First-principles data

Formula & Space group & Case & Functional & Remark & Result \\
\hline
cubic BAs & F-43m & C on As's site next to interstitial H, charge 0, C3v symmetry, local vibrational mode: the 3rd highest of 9, shared by the defect's H and C, 2-fold degenerate & RPBE at r2SCAN's lattice & - & ω$_{harm}$ (64-site cell, 1 k-point) 831 1/cm \\
hydroxylated monoclinic HfO$_2$($\bar{1}$11) slab carrying 2.3 bridging and 2.3 terminal OH groups per square nanometer & - & band of the bend of OH bonded to two Hf (the lower in wavenumber of 2 such; 2 modes per cell) at the reacting site before the step O-H* + Si(nPr)Cl3 → O-Si(nPr)Cl2* + HCl, A$_{cell}$ = 1.3 nm² & r2SCAN+rVV10 & such values missed their lab check in r2SCAN+rVV10 & intensity-weighted average harmonic wavenumber 936 1/cm; vibrational wavenumber in the harmonic approximation with hydrogen exchanged for deuterium 679 1/cm \\
α-cristobalite SiO2(101) with 4.9 single silanols per nm² & - & band of the bend of OH bonded to Hf and Si (one mode per cell) at the reacting site after the step Si-O-H* + HfCl4 → Si-O-HfCl3* + HCl (earlier: SiCl4 binds at O-H and loses Cl as HCl, then H2O replaces the grafted group's Cl with OH, releasing HCl (three times)), 1.6 nm² cell & rev-vdW-DF2 & such values missed their lab check in r2SCAN+rVV10; the product may have lower forms & harmonic vibrational frequency 1066 1/cm \\
(2×1)-reconstructed Si(100) surface with each dimer atom capped by a single H & - & band of the C-H stretch of CH2 bonded to C and N (the 3rd highest in wavenumber of 4 such; one mode per cell) at the reacting site after the step Si-H* + Hf(NEt2)4 → Si-Hf(NEt2)3* + HNEt2, A$_{cell}$ = 1.2 nm² & PBEsol & the product may have lower forms & harmonic vibrational frequency 2725 1/cm \\
β-Si3N4(0001) with 6.0 NH2 and 6.0 NH per nm² & - & band of the rock of CH3 bonded to N (the highest in wavenumber of 3 such; 2 modes per cell) at the reacting site after the step N-H* + HfCp(NMe2)3 → N-Hf(C5H5)(NMe2)2* + HNMe2, 1.5 nm² cell & rev-vdW-DF2 & such values missed their lab check in r2SCAN+rVV10; the product may have lower forms & intensity-weighted average harmonic wavenumber 1226 1/cm \\
bare AlN(10-10) & - & gain peak (mostly the antisymmetric deformation of CH3 bonded to N) in the infrared difference spectrum (after less before, reacting groups only, field normal to the surface, 20 cm-1 line width) of the step Hf(NMe2)4 → Hf(NMe2)3* + NMe2*, 0.9 nm² cell & r2SCAN+rVV10 & the product may have lower forms & harmonic vibrational frequency 1512 1/cm \\
2H-WSe$_2$ & - & complex of O incorporated on the Se sublattice and the W vacancy, 2H polytype, at the measured lattice, charge -1, Cs symmetry, local vibrational mode: the 2nd highest of 4, an asymmetric W-O-W stretch & r2SCAN & the ground state's spin is unsure & harmonic frequency 466 1/cm; ω$_{harm}$ (¹⁶O→¹⁸O at defect O) 441 1/cm \\
clean Ru(0001) & - & band of the torsion of CH3 bonded to three Ru (one mode per cell) at the reacting site before the step Me* → CH2* + H* (earlier: Me is adsorbed alone), A$_{cell}$ = 1.0 nm² & r2SCAN+rVV10 & such values missed their lab check in r2SCAN+rVV10 & harmonic vibrational frequency 487 1/cm; vibrational wavenumber in the harmonic approximation with hydrogen exchanged for deuterium 347 1/cm \\